H interstitial (H_i) near the interface, o-HfO2(100) on a-SiO2, 4.0 Å from interface 2 on the orthorhombic HfO2 side, q = +1: bonded to 1 O, q = -2: bonded to 3 Hf | TASK (remark: one site in one model; shallow levels aren't counted) | stable charge state (E_F at VBM of orthorhombic HfO2) 1 e | most stable charge state for E_F at the conduction band minimum of orthorhombic HfO2 -1 e
O-vacancy defect near the HfO2(100) (orthorhombic)/Al2O3 (amorphous) interface, layer: amorphous Al2O3, distance from interface 1: 1.3 Å, bonded atoms: 3 Al | HISS (remark: one site in one model; shallow levels aren't counted; includes a wider rearrangement of the stack; a lower structure may be missing) | stable charge state (E_F at VBM of orthorhombic HfO2) 2 e | most stable charge state for E_F at the conduction band minimum of orthorhombic HfO2 0.00 e